First-principles data

## a-InGaZnO$_4$ at a low density of 5.53 g/cm³, In atom (bonded to 5 O at 2.04 to 2.19 Å), non-defective cell, melt-quench realization 5
HSE06 on r2SCAN geometries results
remark: such values missed their lab check, which had only other elements; a learned potential made the glass
QCC C_Q for In-115: 193 MHz